Simulation summary

crystal  space group  method  result
AgCa₂H₆Re  Fm3̄m, No. 225  r²SCAN  atomic volume 10.6 A^3/atom
beta-AlGaO₃  -  an optimally tuned hybrid (PBE-based)  SR exact-exchange weight from optimal tuning 32.2 %; mean-square spread of the Wannier orbital chosen for optimal tuning 0.92 Å²